First-principles data

| Compound | Case | Theory | Remark | Result |
|---|---|---|---|---|
| monoclinic HfO2 with a fluorinated (001) face carrying bridging fluorine at an areal density of 7.6 nm⁻² | Br atom (bonded to H, and to Hf of the surface) of intact adsorbed HBr, coverage 0.95 per nm² | r²SCAN ΔSCF on r²SCAN+rVV10 geometries | its lab check passed, but had no case like this; one of several forms of this termination; the surface is metastable, as it has a lower form; at best metastable, as a reacted form is lower | Br 3d5/2 core-level binding energy (CLBE, from the surface's pre-adsorption vacuum level, aligned to one measured peak) 76.99 eV |
| (111) surface of iridium with 25% of its fcc hollows occupied by oxygen in a 2×2 superstructure | Br atom (bonded to 3 Ir of the surface) of reacted TiBr4 (split into Br3Ti (on Ir and O) and Br (on Ir)), coverage 0.98 per nm² | PBEsol ΔSCF on r²SCAN+rVV10 geometries | its lab check passed, but had no case like this; other products may be lower | Br 3d5/2 BE (vs. EF, one-point calibration to experiment) 69.10 eV |